{"formula": "UPt3", "sg": "P63/mmc", "xc": "r²SCAN", "interband ε2 (3 eV)": 19, "interband ε2 (5 eV)": 16}
{"formula": "tetragonal Ba2AuZn4Ga3", "sg": "P-4m2", "xc": "r²SCAN", "interband ε2 (0.5 eV)": 75, "interband ε2 (0.75 eV)": 44, "interband ε2 (1 eV)": 35, "interband ε2 (1.25 eV)": 27, "interband ε2 (1.5 eV)": 21, "interband ε2 (2 eV)": 20}
{"formula": "LaPtZnGa2", "sg": "Imm2", "xc": "r²SCAN", "interband ε2 (3 eV)": 11, "interband ε2 (5 eV)": 8.2}
{"formula": "tetragonal La4Ni3Sb8", "sg": "P-4m2", "xc": "r2SCAN+rVV10", "interband ε2 (3 eV)": 10, "interband ε2 (5 eV)": 9.1}
{"formula": "tetragonal Mg2Ir5SiB2", "sg": "P4/mbm", "xc": "r²SCAN", "interband ε2 (0.5 eV)": 37, "interband ε2 (0.75 eV)": 36, "interband ε2 (1 eV)": 17, "interband ε2 (1.25 eV)": 13, "interband ε2 (1.5 eV)": 13, "interband ε2 (2 eV)": 13}
{"formula": "LiAg2Ge", "sg": "Fm-3m", "xc": "r²SCAN", "interband ε2 (0.5 eV)": 27, "interband ε2 (0.75 eV)": 40, "interband ε2 (1 eV)": 21, "interband ε2 (1.25 eV)": 8.1, "interband ε2 (1.5 eV)": 4.3, "interband ε2 (2 eV)": 2.7}
{"formula": "ScRh3Al2", "sg": "P-3m1", "xc": "r²SCAN", "interband ε2 (3 eV)": 12, "interband ε2 (5 eV)": 12}
{"formula": "YPd3Au4", "sg": "Immm", "xc": "r²SCAN", "interband ε2 (0.5 eV)": 96, "interband ε2 (0.75 eV)": 43, "interband ε2 (1 eV)": 30, "interband ε2 (1.25 eV)": 22, "interband ε2 (1.5 eV)": 17, "interband ε2 (2 eV)": 18}
{"formula": "hexagonal LaPtSi", "sg": "P-6m2", "xc": "r²SCAN", "interband ε2 (0.5 eV)": 6.5, "interband ε2 (0.75 eV)": 38, "interband ε2 (1 eV)": 59, "interband ε2 (1.25 eV)": 21, "interband ε2 (1.5 eV)": 16, "interband ε2 (2 eV)": 14}
{"formula": "tetragonal CeRuAsO", "sg": "P4/nmm", "xc": "r²SCAN", "interband ε2 (3 eV)": 8.4, "interband ε2 (5 eV)": 6.8}
{"formula": "tetragonal LaFe2Al2B", "sg": "P4/mmm", "xc": "r²SCAN", "interband ε2 (3 eV)": 11, "interband ε2 (5 eV)": 8.6}
{"formula": "orthorhombic Y3Ag4Ge2Si2", "sg": "Immm", "xc": "r²SCAN", "interband ε2 (0.5 eV)": 38, "interband ε2 (0.75 eV)": 19, "interband ε2 (1 eV)": 14, "interband ε2 (1.25 eV)": 15, "interband ε2 (1.5 eV)": 16, "interband ε2 (2 eV)": 18}
{"formula": "cubic MnCoRhSb", "sg": "F-43m", "xc": "r²SCAN", "interband ε2 (3 eV)": 14, "interband ε2 (5 eV)": 8.2}
{"formula": "tetragonal Mg3Au4Ga", "sg": "P4/mmm", "xc": "r²SCAN", "interband ε2 (3 eV)": 4.5, "interband ε2 (5 eV)": 2.7}
{"formula": "rhombohedral Y2Zn12Ga5", "sg": "R-3m", "xc": "r²SCAN", "interband ε2 (3 eV)": 20, "interband ε2 (5 eV)": 4.6}
{"formula": "orthorhombic Ca2CuAg3", "sg": "Fmmm", "xc": "r²SCAN", "interband ε2 (0.5 eV)": 23, "interband ε2 (0.75 eV)": 5.8, "interband ε2 (1 eV)": 5.2, "interband ε2 (1.25 eV)": 24, "interband ε2 (1.5 eV)": 16, "interband ε2 (2 eV)": 10}
{"formula": "monoclinic La2Ga2Si", "sg": "C2/m", "xc": "r²SCAN", "interband ε2 (0.5 eV)": 42, "interband ε2 (0.75 eV)": 32, "interband ε2 (1 eV)": 25, "interband ε2 (1.25 eV)": 22, "interband ε2 (1.5 eV)": 22, "interband ε2 (2 eV)": 16}
{"formula": "monoclinic Tl2Cu3Br8", "sg": "C2/m", "xc": "r2SCAN+U+rVV10", "interband ε2 (0.5 eV)": 17, "interband ε2 (0.75 eV)": 15, "interband ε2 (1 eV)": 9.6, "interband ε2 (1.25 eV)": 7.0, "interband ε2 (1.5 eV)": 6.3, "interband ε2 (2 eV)": 3.5}
{"formula": "HfMnAl5", "sg": "P4/mmm", "xc": "r²SCAN", "interband ε2 (0.5 eV)": 56, "interband ε2 (0.75 eV)": 50, "interband ε2 (1 eV)": 40, "interband ε2 (1.25 eV)": 41, "interband ε2 (1.5 eV)": 32, "interband ε2 (2 eV)": 24}
{"formula": "orthorhombic Mg5CuAg2", "sg": "Pbam", "xc": "r²SCAN", "interband ε2 (3 eV)": 5.7, "interband ε2 (5 eV)": 1.6}
{"formula": "Sr2Cu5Ga4", "sg": "Fmmm", "xc": "r²SCAN", "interband ε2 (3 eV)": 10, "interband ε2 (5 eV)": 5.7}
{"formula": "tetragonal Ca2Pt3AgGe4", "sg": "P-4m2", "xc": "r²SCAN", "interband ε2 (3 eV)": 5.6, "interband ε2 (5 eV)": 7.0}
{"formula": "monoclinic Sc3IrGa3", "sg": "C2/m", "xc": "r²SCAN", "interband ε2 (3 eV)": 11, "interband ε2 (5 eV)": 11}
{"formula": "tetragonal Mn2CoInC", "sg": "P4/mmm", "xc": "r²SCAN", "interband ε2 (0.5 eV)": 46, "interband ε2 (0.75 eV)": 35, "interband ε2 (1 eV)": 28, "interband ε2 (1.25 eV)": 20, "interband ε2 (1.5 eV)": 18, "interband ε2 (2 eV)": 12}